DFT results

compound	symmetry	method	result
Ruddlesden-Popper Sr3Mo2O7	I4/mmm	r²SCAN+DMFT at 600 K, paramagnetic	largest long-lived local moment of the paramagnet along a single axis from dynamical mean-field theory 0.76 Bohr magnetons; PM-state E<sub>gap</sub> (DMFT) 0.0 eV
ScTi<sub>2</sub>Mn	P4/nmm, #129	r2SCAN meta-GGA	atomic volume 19 A^3/atom